First-principles data

* ordered CdSe0.5Te0.5 (P-4m2): HSE06@PBE calculated minimum direct energy gap 1.075 eV
* SnMgSeTe (P3m1): PET-MAD-S 1.6 (machine-learned potential) formation energy from the elements -0.65 eV per atom
* AlGaIn2N4 (Cm), (001) biaxial strain, ε = -1%: SevenNet-l3i5 (machine-learned potential) V/N 13.3 Å³/atom
* SiC2 (P-3m1): non-SCC DFTB (tight binding) lowest zone-centre optic mode frequency (negative when imaginary) 226.0 cm^-1
* In4S5Se (C2), +1% uniaxial strain along [100]: LDA strain energy per atom 0.494 meV/atom, uniaxial normal stress (compression negative) 0.718 GPa
* NbVCN (P3m1), (11-20) biaxial strain, ε = -1.5%: GGA-PBE V/N 9.7 Å³/atom
* SnPbI6 (R3): r²SCAN+D3(BJ) directionally averaged hole effective mass (harmonic mean) 1.045 m_e
* TaCo6Ge6 (P6/mmm): r²SCAN V/N 12.7 Å³/atom